First-principles data

Crystal & Case & Functional & Remark & log10 of the site-normalised net rate (s⁻¹) at 250 °C, parallel reactions not considered & log10 of the site-normalised net rate (s⁻¹) at 400 °C, parallel reactions not considered & log10 of the site-normalised net rate (s⁻¹) at 550 °C, parallel reactions not considered \\
\hline
OH-terminated amorphous SiO₂ (4.1 OH nm⁻²) & reaction O-H* + MoO2Cl2 → O-MoO2Cl* + HCl at a full inhibitor layer of butanoic acid (bound by nPrCOOH + OH* → C4H7O2* + H2O; 3.4 per nm²), cell footprint 1.45 nm², gas pressure set to 10 Pa & transition-state theory on r2SCAN+rVV10 & not checked against measurements; an unconfirmed saddle; one patch of a glass that a learned potential made; the separated products may be too high; the slab has a lower form; with estimated vibrations & -8.4 & -6.7 & -5.6 \\